Calculated properties

HSE gives a (101̄0)-oriented TiNi₂Si₆ surface (space group P3̄m1) (6.4 Å film) a work function φ of 4.95 eV. GGA-PBEsol gives a (100)-oriented Mg₂Pd surface (space group I4/mcm) (9.5 Å film) a work function φ of 3.37 eV. BEEF-vdW predicts that the (10-10) surface of CaAs (space group P-62m) (11.3 Å film) has a work function φ of 3.43 eV. vdW-DF3-opt1 gives a (101̄0)-oriented Li₄BaBi₂ surface (space group R3̄m) (7.0 Å film) (remark: doubtful: the cells may differ in a second way, such as a distortion that only some of them made, so their differences needn't come from the stated change) a work function φ of 3.15 eV. r²SCAN gives a thin film exposing the (001) face of NiFe₂Se₄ (about 10 Å thick) (remark: doubtful) a work function φ of 5.11 eV. HSE gives a (100)-oriented IrRhNi₂ surface (space group I4̄m2) (5.4 Å film) a work function φ of 5.17 eV. optB88-vdW gives the (100) surface of TiTaCu (space group P4/nmm) (6.4 Å film) a work function φ of 3.79 eV. GGA-PBEsol predicts that a (101̄0)-oriented CaAg₂Ga surface (space group R3̄m) (3.9 Å film) has a work function φ of 3.33 eV. r²SCAN predicts that a (100)-oriented HfPt₂Si₂ surface (space group I4/mmm) (5.9 Å film) has a work function φ of 4.77 eV. GGA-PBEsol gives a (100)-oriented Ag₂CuIn₄ surface (space group C2/m) (11.9 Å film) (remark: doubtful) a work function φ of 3.97 eV. LDA predicts that a (001)-oriented Mg₂Y surface (space group I4₁/amd) (20.6 Å film) has a work function φ of 3.22 eV. r²SCAN predicts that the (11-20) surface of TiNiAl2 (space group P3m1) (9.8 Å film) has a work function φ of 3.64 eV. LDA predicts that a (001)-oriented SrIrIn₂ surface (space group Cmcm) (4.0 Å film) has a work function φ of 3.51 eV. r²SCAN predicts that a (001)-oriented NbPtGe surface (space group Pnma) (7.5 Å film) has a work function φ of 4.46 eV. rev-vdW-DF2 gives a thin film exposing the (100) face of CaSn₄Se₆ (about 9 Å thick (on the ordered crystal's own axes), with S for the outermost Se) a work function φ of 4.86 eV. r²SCAN gives a (110)-oriented CrAl surface (space group Imma) (8.6 Å film) (remark: doubtful) a work function φ of 4.35 eV.